Computed values

Formula & Space group & Functional & Remark & Energy relative to the composition-weighted average of Pb$_2$ZrTiO$_6$ and Pb$_2$HfTiO$_6$ in their Amm2 forms [meV per atom] \\
\hline
ordered PbHf$_{0.25}$Zr$_{0.25}$Ti$_{0.5}$O$_3$ & Imm2 & PBE0 & doubtful: it includes the strain energy of another functional's geometry & 0.188 \\